Calculations on USrRa2O6 (space group #14) with r2SCAN yield an electron density of states mass of 42 m_e, an effective density of conduction states at 300 K of 6.8e+21 per cm³, a distance to the next conduction band of 0.00 eV, a hole mass of 3.8 m_e, a hole density of states mass of 7.9 m_e and an effective density of valence states at 300 K of 5.6e+20 per cm³.
With r2SCAN+U, we obtain for TiCeF6 (space group #71) an electron density of states mass of 10 m_e, an effective density of conduction states at 300 K of 8.2e+20 per cm³, a distance to the next conduction band of its spin of 0.00 eV, a distance to the conduction bottom of the other spin of 0.64 eV, a hole mass of 17 m_e and a hole density of states mass of 8.7 m_e.
Calculations on C8H9BF5NS (space group #2) with r2SCAN+rVV10 yield an electron density of states mass of 1.3 m_e, an effective density of conduction states at 300 K of 3.7e+19 per cm³, a distance to the next conduction band of 0.23 eV, a hole mass of 8.9 m_e, a hole density of states mass of 9.0 m_e and an effective density of valence states at 300 K of 6.8e+20 per cm³.
Calculations on U2BaN4 (space group #227) with r2SCAN yield an electron density of states mass of 2.0 m_e, an effective density of conduction states at 300 K of 6.9e+19 per cm³, a distance to the next conduction band of its spin of 0.00 eV, a distance to the conduction bottom of the other spin of 0.37 eV, a hole mass of 19 m_e and a hole density of states mass of 13 m_e.